Formula  Symmetry  Case  Functional  Largest lasting moment of a d shell in the paramagnet [μB]  Largest instantaneous moment of a d shell [μB]  Mass enhancement of the quasiparticles
B19 TiAu  Pmma  pressurized to 7.5 GPa  PBEsol+DMFT  0.440  1.713  1.461
WC-type RuB  -  -  PBEsol+DMFT  0.081  1.508  1.133
Mn$_3$Ge  P6$_3$/mmc  pressurized to 8 GPa  PBEsol+DMFT  1.352  2.321  3.126
NbNi$_7$  Fm-3m  lattice parameters set to NbRh$_7$ values  PBEsol+DMFT  0.637  1.805  2.315